First-principles data

ordered RhCoHgAl₀.₂₅Ga₀.₇₅ (P4̄3m, no. 215) | MACE-MPA-0 (machine-learned potential) | atomic volume 15.1 Å³/atom